{"formula": "alpha-quartz SiO2", "case": "Cu-Zr pair (Cu_{i}–Zr_{Si})", "xc": "HSE06", "association energy for (Zr_{Si}–Cu_{i})²⁺ formed from Zr_{Si}⁰ + Cu_{i}²⁺ (> 0 is attractive) [eV]": 0.47, "association energy for (Zr_{Si}–Cu_{i})⁺ formed from Zr_{Si}⁰ + Cu_{i}⁺ (> 0 is attractive) [eV]": 0.37}
{"formula": "monoclinic HfO2", "sg": "P21/c", "case": "Zr on Hf's site next to a vacancy of Hf", "xc": "HSE06", "remark": "the host may rearrange around Zr_Hf–v_Hf(+1); a lower state of Zr_Hf–v_Hf(+1) may be missing; v_Hf(+1) can rearrange into a lower defect; the host may rearrange around v_Hf(+1); a lower state of v_Hf(+1) may be missing", "association energy for Fermi level at the host's own trapped hole's level (> 0 is attractive) [eV]": 0.03}